Relaxed structures from a DFT study of Ti substituting for Al at the coincidence interface of RuAl(110) with Si-terminated 3C-SiC(111)

They can include metastable forms and reference structures, such as a clean host or a free molecule. Learned potentials proposed many of the starting structures, and made any amorphous part.

A slab (Al77C80Ru78Si80Ti, net moment 12 μB), relaxed in r2SCAN with the first 66 atoms held:
316
Lattice="-8.9482 8.4365 0 -5.9655 -12.6547 0 0 0 33.66" pbc="T T F"
Si -3.815 -3.89 14.043
Si -0.074 -0.059 14.044
Si -10.504 2.497 14.022
Si -5.266 -9.76 14.102
Si -7.515 -7.658 14.121
Si -4.512 -6.818 14.068
Si -9.772 -5.571 14.098
Si -6.78 -4.674 14.054
Si -11.979 -3.455 14.092
Si -9.026 -2.583 14.074
Si -6.049 -1.75 14.074
Si -3.044 -0.958 14.117
Si -11.249 -0.465 14.066
Si -8.294 0.38 14.081
Si -5.274 1.254 14.079
Si -2.323 2.077 14.072
Si -7.533 3.328 14.097
Si -4.564 4.195 14.066
Si -9.776 5.386 14.07
Si -6.815 6.277 14.053
C -4.012 -8.504 14.644
C -8.513 -4.281 14.636
C -10.742 -2.168 14.622
C -6.299 4.602 14.642
C -7.003 -9.369 14.675
C -9.242 -7.257 14.709
C -3.278 -5.556 14.661
C -11.516 -5.171 14.701
C -5.529 -3.414 14.696
C -2.553 -2.675 14.686
C -7.768 -1.312 14.749
C -4.812 -0.457 14.726
C -10.011 0.809 14.672
C -7.011 1.589 14.706
C -4.04 2.533 14.726
C -9.258 3.713 14.658
C -8.579 6.693 14.696
C -6.235 -6.356 14.803
C -13.73 -3.068 14.751
C -1.851 0.372 14.762
Ru -6.372 -0.106 16.366
Ru -6.388 -4.475 16.504
Ru -9.369 -4.341 16.546
Ru -3.488 -0.151 16.487
Ru -0.463 -0.214 16.475
Ru -9.481 -8.559 16.567
Ru -6.478 -8.618 16.611
Ru -12.351 -4.352 16.628
Ru -3.326 -4.41 16.563
Ru -9.439 -0.077 16.608
Al -11.008 1.851 16.601
Al -7.975 -6.51 16.725
Al -10.937 -6.439 16.668
Al -4.968 -2.362 16.663
Al -13.923 -2.303 16.742
Al -2.024 -2.256 16.685
Al -10.909 -2.214 16.676
Al -7.884 -2.237 16.699
Ru -12.575 -0.149 16.739
Al -7.847 1.945 16.654
Al -4.851 2.02 16.721
Ru -6.439 4.141 16.685
Al -7.944 6.161 16.658
Al -7.885 -10.7 16.758
Al -4.991 -6.472 16.762
Ru -9.382 3.953 16.754
Si -5.338 -9.702 6.505
Si -7.564 -7.611 6.52
Si -4.591 -6.765 6.509
Si -9.779 -5.51 6.52
Si -6.808 -4.667 6.521
Si -3.834 -3.812 6.505
Si -9.023 -2.555 6.515
Si -6.063 -1.706 6.511
Si -3.094 -0.865 6.514
Si -11.295 -0.42 6.508
Si -0.131 -0.042 6.514
Si -8.303 0.4 6.505
Si -5.321 1.243 6.515
Si -2.344 2.081 6.514
Si -10.543 2.509 6.501
Si -7.565 3.346 6.508
Si -4.574 4.193 6.518
Si -9.809 5.456 6.513
Si -6.838 6.286 6.515
Si -12.04 -3.395 6.851
C -7.062 -9.308 7.13
C -4.079 -8.464 7.121
C -9.297 -7.197 7.139
C -6.317 -6.359 7.139
C -3.332 -5.513 7.108
C -11.534 -5.098 7.105
C -8.546 -4.247 7.134
C -5.565 -3.402 7.125
C -13.781 -2.98 7.093
C -2.586 -2.558 7.128
C -10.78 -2.133 7.096
C -7.798 -1.291 7.132
C -4.82 -0.448 7.136
C -1.841 0.392 7.14
C -10.038 0.814 7.122
C -7.056 1.657 7.126
C -4.071 2.502 7.135
C -9.296 3.766 7.12
C -6.311 4.609 7.123
C -8.556 6.716 7.133
Si -7.054 -9.307 9.032
Si -4.072 -8.467 9.028
Si -9.287 -7.205 9.039
Si -6.307 -6.364 9.038
Si -3.326 -5.52 9.012
Si -8.535 -4.254 9.041
Si -5.557 -3.409 9.026
Si -2.583 -2.567 9.027
Si -7.787 -1.298 9.032
Si -4.814 -0.454 9.035
Si -1.84 0.384 9.038
Si -10.035 0.813 9.023
Si -7.051 1.653 9.026
Si -4.067 2.498 9.037
Si -9.293 3.757 9.021
Si -6.312 4.599 9.026
Si -8.555 6.704 9.037
Si -11.528 -5.102 9.067
Si -13.776 -2.983 9.06
Si -10.773 -2.138 9.063
C -6.555 -11.005 9.649
C -11.028 -6.79 9.648
C -5.056 -5.104 9.639
C -13.27 -4.681 9.648
C -2.078 -4.262 9.636
C -12.514 -1.73 9.646
C -9.524 -0.882 9.638
C -11.771 1.224 9.634
C -8.784 2.065 9.641
C -5.801 2.912 9.646
C -8.043 5.013 9.647
C -8.781 -8.895 9.661
C -5.801 -8.06 9.658
C -8.041 -5.947 9.662
C -10.274 -3.838 9.66
C -7.288 -2.992 9.652
C -4.313 -2.146 9.654
C -1.337 -1.307 9.659
C -6.545 -0.036 9.657
C -3.565 0.803 9.664
Si -5.049 -5.112 11.533
Si -2.075 -4.269 11.533
Si -9.524 -0.885 11.546
Si -11.764 1.212 11.535
Si -8.776 2.057 11.541
Si -5.797 2.916 11.546
Si -8.044 5.001 11.55
Si -6.545 -11.003 11.556
Si -8.778 -8.89 11.566
Si -5.79 -8.066 11.565
Si -11.029 -6.794 11.555
Si -8.032 -5.955 11.564
Si -13.264 -4.684 11.553
Si -10.27 -3.843 11.575
Si -7.284 -2.996 11.551
Si -4.31 -2.156 11.552
Si -12.502 -1.734 11.561
Si -1.335 -1.32 11.559
Si -6.543 -0.034 11.559
Si -3.561 0.801 11.565
C -3.81 -3.849 12.146
C -11.251 -0.473 12.144
C -10.515 2.471 12.134
C -5.283 -9.77 12.176
C -7.514 -7.635 12.196
C -4.548 -6.798 12.163
C -9.774 -5.544 12.182
C -6.776 -4.695 12.159
C -12.014 -3.436 12.172
C -9.008 -2.576 12.166
C -6.039 -1.73 12.176
C -3.068 -0.897 12.201
C -0.092 -0.045 12.161
C -8.276 0.367 12.167
C -5.286 1.23 12.178
C -2.311 2.06 12.175
C -7.527 3.307 12.17
C -4.55 4.177 12.154
C -9.775 5.423 12.16
C -6.809 6.278 12.155
Ru -6.447 -10.723 18.744
Al -7.957 -8.584 18.705
Ru -12.397 -6.478 18.738
Ru -3.46 -6.505 18.741
Ru -9.441 -6.445 18.728
Al -13.896 -4.378 18.743
Al -7.914 -4.36 18.677
Al -4.935 -4.379 18.68
Ru -9.409 -2.261 18.697
Ru -6.424 -2.258 18.669
Ru -12.41 -2.237 18.727
Ru -3.474 -2.239 18.697
Al -10.872 -0.156 18.745
Al -4.962 -0.154 18.697
Al -1.944 -0.174 18.73
Al -7.914 -0.147 18.704
Ru -3.438 1.927 18.742
Ru -9.436 1.999 18.668
Ru -6.419 1.953 18.696
Al -4.901 4.067 18.749
Ru -9.423 6.147 18.677
Al -5.021 -8.595 18.825
Ru -6.464 -6.478 18.766
Al -10.939 -4.346 18.759
Al -10.988 4.077 18.793
Al -7.886 4.071 18.832
Ru -9.41 -8.59 20.84
Ru -9.415 -4.358 20.834
Ru -6.44 -4.362 20.813
Ru -3.484 -4.369 20.846
Al -13.901 -2.261 20.849
Al -10.908 -2.254 20.83
Al -7.923 -2.253 20.818
Al -4.964 -2.255 20.816
Al -1.969 -2.267 20.817
Ru -3.458 -0.162 20.838
Ru -0.472 -0.167 20.838
Ru -9.411 -0.14 20.825
Ru -6.44 -0.148 20.814
Al -10.907 1.96 20.832
Al -7.937 1.964 20.817
Al -4.943 1.952 20.844
Al -7.924 6.164 20.824
Al -7.93 -10.716 20.859
Ru -6.474 -8.595 20.869
Al -10.913 -6.476 20.851
Al -7.95 -6.469 20.855
Al -4.953 -6.485 20.857
Ru -12.411 -4.373 20.852
Ru -12.402 -0.148 20.855
Ru -9.433 4.067 20.853
Ru -6.417 4.059 20.86
Al -10.909 -4.368 22.945
Al -7.926 -4.367 22.94
Al -4.965 -4.376 22.949
Ru -9.42 -2.258 22.947
Ru -3.472 -2.265 22.934
Al -4.955 -0.151 22.939
Al -10.907 -0.149 22.942
Al -7.928 -0.149 22.936
Al -7.928 4.062 22.945
Ru -9.415 6.171 22.938
Ru -6.439 -10.704 22.967
Al -7.943 -8.592 22.972
Al -4.953 -8.588 22.953
Ru -12.412 -6.479 22.965
Ru -9.424 -6.475 22.964
Ru -6.446 -6.481 22.96
Ru -3.455 -6.477 22.96
Al -13.899 -4.369 22.953
Ru -12.403 -2.26 22.953
Ru -6.438 -2.259 22.954
Al -1.967 -0.161 22.951
Ru -9.421 1.96 22.954
Ru -6.441 1.956 22.952
Ru -3.459 1.951 22.965
Al -10.921 4.068 22.953
Al -4.938 4.067 22.957
Ru -12.405 -4.371 25.045
Ru -9.42 -4.369 25.044
Ru -6.441 -4.368 25.047
Ru -12.405 -0.15 25.045
Ru -9.423 -0.157 25.04
Ru -6.438 -0.161 25.042
Ru -6.446 4.075 25.047
Al -7.934 -10.688 25.067
Ru -9.426 -8.586 25.059
Ru -6.44 -8.591 25.055
Al -10.909 -6.477 25.062
Al -7.931 -6.48 25.064
Al -4.963 -6.491 25.061
Ru -3.466 -4.393 25.052
Al -13.884 -2.25 25.064
Al -10.913 -2.262 25.053
Al -7.937 -2.264 25.052
Al -4.942 -2.265 25.066
Ti -1.971 -2.261 25.091
Ru -3.468 -0.132 25.052
Ru -0.47 -0.132 25.056
Al -10.912 1.947 25.058
Al -7.918 1.943 25.059
Al -4.965 1.969 25.063
Ru -9.415 4.044 25.053
Al -7.943 6.179 25.072
Al -7.931 -8.602 27.139
Al -4.946 -8.589 27.136
Ru -12.392 -6.483 27.149
Al -13.879 -4.369 27.136
Al -10.909 -4.374 27.129
Al -7.936 -4.371 27.133
Al -4.966 -4.372 27.136
Ru -6.458 -2.26 27.145
Al -4.965 -0.152 27.137
Al -10.912 -0.141 27.126
Al -7.939 -0.147 27.129
Ru -9.424 1.969 27.149
Al -7.92 4.066 27.139
Al -4.949 4.056 27.14
Ru -6.435 -10.706 27.159
Ru -9.417 -6.485 27.16
Ru -6.444 -6.482 27.163
Ru -3.46 -6.471 27.151
Ru -12.397 -2.259 27.156
Ru -9.43 -2.259 27.152
Ru -3.483 -2.262 27.192
Al -1.968 -0.162 27.156
Ru -3.458 1.944 27.157
Ru -6.444 1.953 27.162
Al -10.917 4.077 27.153
Ru -9.405 6.177 27.192

A slab (Al77C80Ru78Si80Ti, net moment 11.1 μB), relaxed in r2SCAN with the first 66 atoms held:
316
Lattice="-8.9482 8.4365 0 -5.9655 -12.6547 0 0 0 33.66" pbc="T T F"
Si -3.815 -3.89 14.043
Si -0.074 -0.059 14.044
Si -10.504 2.497 14.022
Si -5.266 -9.76 14.102
Si -7.515 -7.658 14.121
Si -4.512 -6.818 14.068
Si -9.772 -5.571 14.098
Si -6.78 -4.674 14.054
Si -11.979 -3.455 14.092
Si -9.026 -2.583 14.074
Si -6.049 -1.75 14.074
Si -3.044 -0.958 14.117
Si -11.249 -0.465 14.066
Si -8.294 0.38 14.081
Si -5.274 1.254 14.079
Si -2.323 2.077 14.072
Si -7.533 3.328 14.097
Si -4.564 4.195 14.066
Si -9.776 5.386 14.07
Si -6.815 6.277 14.053
C -4.012 -8.504 14.644
C -8.513 -4.281 14.636
C -10.742 -2.168 14.622
C -6.299 4.602 14.642
C -7.003 -9.369 14.675
C -9.242 -7.257 14.709
C -3.278 -5.556 14.661
C -11.516 -5.171 14.701
C -5.529 -3.414 14.696
C -2.553 -2.675 14.686
C -7.768 -1.312 14.749
C -4.812 -0.457 14.726
C -10.011 0.809 14.672
C -7.011 1.589 14.706
C -4.04 2.533 14.726
C -9.258 3.713 14.658
C -8.579 6.693 14.696
C -6.235 -6.356 14.803
C -13.73 -3.068 14.751
C -1.851 0.372 14.762
Ru -6.372 -0.106 16.366
Ru -6.388 -4.475 16.504
Ru -9.369 -4.341 16.546
Ru -3.488 -0.151 16.487
Ru -0.463 -0.214 16.475
Ru -9.481 -8.559 16.567
Ru -6.478 -8.618 16.611
Ru -12.351 -4.352 16.628
Ru -3.326 -4.41 16.563
Ru -9.439 -0.077 16.608
Al -11.008 1.851 16.601
Al -7.975 -6.51 16.725
Al -10.937 -6.439 16.668
Al -4.968 -2.362 16.663
Al -13.923 -2.303 16.742
Al -2.024 -2.256 16.685
Al -10.909 -2.214 16.676
Al -7.884 -2.237 16.699
Ru -12.575 -0.149 16.739
Al -7.847 1.945 16.654
Al -4.851 2.02 16.721
Ru -6.439 4.141 16.685
Al -7.944 6.161 16.658
Al -7.885 -10.7 16.758
Al -4.991 -6.472 16.762
Ru -9.382 3.953 16.754
Si -5.338 -9.701 6.505
Si -7.564 -7.611 6.52
Si -4.591 -6.765 6.51
Si -9.779 -5.51 6.52
Si -6.808 -4.667 6.521
Si -3.834 -3.812 6.505
Si -9.023 -2.555 6.515
Si -6.063 -1.706 6.511
Si -3.094 -0.865 6.515
Si -11.295 -0.419 6.508
Si -0.131 -0.042 6.514
Si -8.303 0.4 6.505
Si -5.321 1.243 6.515
Si -2.344 2.081 6.514
Si -10.543 2.509 6.501
Si -7.565 3.346 6.509
Si -4.574 4.193 6.519
Si -9.809 5.456 6.513
Si -6.838 6.286 6.515
Si -12.04 -3.395 6.85
C -7.062 -9.308 7.13
C -4.079 -8.464 7.121
C -9.297 -7.197 7.139
C -6.317 -6.358 7.139
C -3.332 -5.513 7.109
C -11.534 -5.098 7.106
C -8.546 -4.247 7.134
C -5.566 -3.402 7.125
C -13.781 -2.98 7.094
C -2.586 -2.558 7.128
C -10.78 -2.133 7.096
C -7.798 -1.291 7.132
C -4.82 -0.448 7.136
C -1.841 0.392 7.14
C -10.038 0.814 7.123
C -7.056 1.657 7.126
C -4.071 2.502 7.135
C -9.296 3.766 7.12
C -6.311 4.609 7.123
C -8.556 6.716 7.133
Si -7.054 -9.307 9.033
Si -4.072 -8.467 9.028
Si -9.287 -7.205 9.039
Si -6.307 -6.364 9.038
Si -3.326 -5.52 9.012
Si -8.535 -4.254 9.041
Si -5.557 -3.409 9.026
Si -2.583 -2.567 9.027
Si -7.787 -1.297 9.032
Si -4.814 -0.454 9.035
Si -1.84 0.384 9.039
Si -10.035 0.813 9.023
Si -7.051 1.653 9.026
Si -4.067 2.498 9.037
Si -9.293 3.757 9.021
Si -6.312 4.599 9.026
Si -8.555 6.705 9.038
Si -11.528 -5.101 9.067
Si -13.776 -2.983 9.06
Si -10.773 -2.138 9.063
C -6.555 -11.005 9.649
C -11.028 -6.79 9.648
C -5.056 -5.104 9.639
C -13.27 -4.681 9.648
C -2.078 -4.262 9.636
C -12.514 -1.73 9.646
C -9.524 -0.882 9.639
C -11.771 1.224 9.634
C -8.784 2.065 9.641
C -5.801 2.912 9.646
C -8.043 5.013 9.647
C -8.781 -8.895 9.661
C -5.801 -8.059 9.658
C -8.041 -5.947 9.662
C -10.274 -3.838 9.66
C -7.288 -2.992 9.652
C -4.313 -2.146 9.654
C -1.337 -1.307 9.659
C -6.545 -0.036 9.657
C -3.565 0.803 9.664
Si -5.049 -5.112 11.534
Si -2.075 -4.268 11.533
Si -9.524 -0.885 11.546
Si -11.764 1.212 11.535
Si -8.776 2.058 11.541
Si -5.797 2.916 11.546
Si -8.044 5.001 11.55
Si -6.544 -11.003 11.556
Si -8.778 -8.89 11.566
Si -5.79 -8.066 11.566
Si -11.029 -6.794 11.555
Si -8.032 -5.955 11.564
Si -13.264 -4.684 11.553
Si -10.27 -3.843 11.575
Si -7.284 -2.996 11.551
Si -4.31 -2.156 11.552
Si -12.502 -1.734 11.561
Si -1.335 -1.32 11.559
Si -6.543 -0.034 11.559
Si -3.561 0.801 11.565
C -3.81 -3.849 12.146
C -11.251 -0.473 12.144
C -10.515 2.471 12.134
C -5.283 -9.77 12.176
C -7.514 -7.635 12.196
C -4.548 -6.798 12.164
C -9.774 -5.544 12.182
C -6.776 -4.695 12.16
C -12.014 -3.436 12.172
C -9.008 -2.576 12.166
C -6.039 -1.73 12.176
C -3.068 -0.897 12.201
C -0.092 -0.045 12.161
C -8.276 0.367 12.167
C -5.286 1.23 12.178
C -2.311 2.06 12.175
C -7.527 3.307 12.17
C -4.55 4.177 12.154
C -9.775 5.423 12.16
C -6.809 6.278 12.155
Ru -6.447 -10.722 18.744
Al -7.957 -8.583 18.707
Ru -12.399 -6.478 18.74
Ru -3.459 -6.504 18.741
Ru -9.441 -6.445 18.728
Al -13.895 -4.377 18.742
Al -7.913 -4.359 18.678
Al -4.936 -4.378 18.679
Ru -9.408 -2.261 18.695
Ru -6.422 -2.257 18.67
Ru -12.41 -2.235 18.726
Ru -3.475 -2.238 18.698
Al -10.87 -0.156 18.743
Al -4.962 -0.153 18.697
Al -1.944 -0.173 18.728
Al -7.913 -0.146 18.704
Ru -3.437 1.927 18.742
Ru -9.437 1.999 18.668
Ru -6.419 1.953 18.695
Al -4.9 4.069 18.749
Ru -9.423 6.148 18.677
Al -5.022 -8.594 18.825
Ru -6.464 -6.477 18.766
Al -10.94 -4.346 18.76
Al -10.988 4.078 18.792
Al -7.887 4.072 18.829
Ru -9.411 -8.589 20.842
Al -10.912 -6.474 20.848
Ru -9.414 -4.357 20.834
Ru -6.439 -4.359 20.814
Ru -3.486 -4.369 20.843
Al -13.901 -2.259 20.848
Al -10.906 -2.254 20.829
Al -7.923 -2.252 20.815
Al -4.957 -2.254 20.829
Al -1.97 -2.266 20.821
Ru -3.459 -0.161 20.835
Ru -0.471 -0.166 20.834
Ru -9.412 -0.14 20.825
Ru -6.439 -0.148 20.815
Al -10.907 1.963 20.831
Al -7.937 1.963 20.813
Al -4.944 1.953 20.841
Ru -9.431 4.067 20.85
Al -7.932 6.166 20.834
Al -7.93 -10.714 20.862
Ru -6.474 -8.594 20.87
Al -7.949 -6.469 20.855
Al -4.955 -6.485 20.856
Ru -12.411 -4.372 20.851
Ru -12.398 -0.146 20.852
Ru -6.42 4.061 20.856
Al -4.942 -8.587 22.943
Al -10.906 -4.368 22.945
Al -7.927 -4.371 22.939
Ru -9.416 -2.258 22.947
Al -10.908 -0.15 22.946
Al -4.952 -0.152 22.941
Al -1.967 -0.15 22.943
Al -7.93 -0.148 22.938
Ru -6.444 1.957 22.948
Al -10.92 4.066 22.946
Al -7.93 4.069 22.949
Al -4.949 4.069 22.95
Ru -6.438 -10.695 22.968
Al -7.942 -8.59 22.972
Ru -12.409 -6.476 22.955
Ru -9.426 -6.48 22.966
Ru -6.444 -6.484 22.965
Ru -3.453 -6.477 22.955
Al -13.905 -4.369 22.952
Al -4.962 -4.371 22.951
Ru -12.401 -2.261 22.951
Ru -6.446 -2.259 22.95
Ru -3.458 -2.262 22.951
Ru -9.421 1.96 22.95
Ru -3.463 1.96 22.964
Ru -9.43 6.174 22.952
Ru -12.404 -4.368 25.041
Ru -9.421 -4.369 25.045
Ru -6.446 -4.369 25.048
Ru -3.457 -4.367 25.042
Ru -6.443 -0.153 25.041
Ru -3.458 -0.151 25.045
Ru -0.478 -0.15 25.048
Ru -9.423 -0.149 25.04
Ru -9.423 4.065 25.044
Al -7.932 -10.704 25.059
Ru -9.423 -8.589 25.079
Ru -6.443 -8.586 25.076
Al -10.923 -6.477 25.053
Al -7.935 -6.47 25.06
Al -4.942 -6.474 25.052
Al -13.888 -2.26 25.051
Al -10.913 -2.256 25.055
Al -7.936 -2.259 25.062
Al -4.951 -2.261 25.057
Al -1.965 -2.259 25.062
Ru -12.413 -0.148 25.052
Al -10.914 1.958 25.059
Al -7.929 1.959 25.058
Al -4.961 1.954 25.052
Ru -6.435 4.067 25.053
Al -7.932 6.174 25.058
Ti -7.93 -8.588 27.119
Al -13.881 -4.385 27.127
Al -10.929 -4.352 27.128
Al -7.94 -4.363 27.14
Al -4.936 -4.35 27.128
Al -7.937 -0.158 27.127
Al -4.964 -0.17 27.127
Al -1.962 -0.157 27.138
Al -10.913 -0.147 27.131
Al -10.912 4.075 27.127
Al -7.933 4.064 27.133
Ru -6.422 -10.699 27.154
Al -4.94 -8.578 27.168
Ru -12.392 -6.486 27.157
Ru -9.442 -6.476 27.156
Ru -6.429 -6.467 27.156
Ru -3.463 -6.473 27.155
Ru -12.42 -2.252 27.154
Ru -9.434 -2.261 27.155
Ru -6.445 -2.267 27.155
Ru -3.457 -2.252 27.154
Ru -6.437 1.949 27.157
Ru -3.471 1.948 27.156
Ru -9.423 1.959 27.152
Al -4.96 4.057 27.17
Ru -9.413 6.18 27.154
